DFT results

We ran PBE+U on MgS (F-43m) and found that its calculated direct band gap is 3.363 eV.
When Ga3As2Sb (Imm2, orthorhombic) (-3% biaxial strain in the (100) plane, other dimensions held) is calculated with HSE06@PBE, the calculated direct band gap is 1.175 eV.
We ran PBEsol on ScSnSe2I (I-4m2, tetragonal) (+2% uniaxial strain along [001]) and found that its calculated direct band gap is 0.675 eV.
When Hf3TiS8 (P2/m, monoclinic) (+1.5% biaxial strain in the (001) plane) is calculated with optB88-vdW, the calculated direct band gap is 0.377 eV.